Formula  Space group  System  Method  Remark  Result
SrAuBi  F-43m  neutral Sr vacancy, 24-atom cell  r²SCAN  doubtful: two programs disagree under PBEsol  average outward displacement of the defect's nearest neighbors -0.699 Å
tungsten ditelluride  P6̄m2  nanosheet, 2L  r2SCAN+rVV10  -  avg. NN distance rNN 2.722 Å; distance between the outermost atomic planes 10.91 Å; average interlayer spacing 7.320 Å
RbLiGeF6  P312  (11-20) surface, 7.8 Å film  r2SCAN+D3(BJ)  -  surface energy per unit area 0.8 J m⁻²
C1 F2 Y2  -  slab model of the (112̄0) surface, thickness t ≈ 7 Å (ordered-cell indices), Lu substitution at the outermost Y sites  HSE06  -  calculated Eg 1.9 eV
Ti3TaMo8  Immm  Fe substituting for Mo (next to 4 Mo, 1 Ta and 3 Ti), 1 in 24  r2SCAN+rVV10  -  N(E) within ~0.4 eV of EF 0.669 states/eV per atom
Bi2Al4O9  Pbam  Cr substituting for Al (4-fold site), 1 in 8  DD-r2SCANH  -  calculated largest Eg near the Fermi energy 3.983 eV; calculated occupied-unoccupied gap 3.983 eV; M_tot per cell 3 Bohr magnetons; maximum site-projected spin moment 2.450 Bohr magnetons
Ta2W3Mo2  R-3m  (0001) surface, 12.9 Å film  PBEsol  -  surface energy per unit area 4.2 J m⁻²
Ag1 Rh17 W6  C2  -  r2SCAN+SOC  -  N(E) within ~0.4 eV of EF 0.684 states/eV per atom
Nb2 S4 Se2 W1  Cm  -  r2SCAN+D3(BJ)  -  volume 20 Å3/atom
(110)-oriented elpasolite Rb₂NaNiF₆ surface  -  5.9 Å thick  r2SCAN+rVV10  -  maximum site-projected spin moment 0.880 Bohr magnetons
Ag1 Au4 Sr2 Zn3  P4̄m2  neutral vacant gold site (Va(Au)) (site 3 of 3), supercell of 30 atoms  r²SCAN  -  average outward displacement of the defect's nearest neighbors -0.528 Å; largest displacement of a host atom 0.975 Å
Mg4 N12 P6 S1  I4̄3m  substitutional silver on the magnesium site (Ag(Mg)), doped with 25% silver  HSE06  -  calculated largest Eg near the Fermi energy 5.070 eV; calculated occupied-unoccupied gap 0.000 eV; M_tot per cell 1 Bohr magnetons; maximum site-projected spin moment 0.247 Bohr magnetons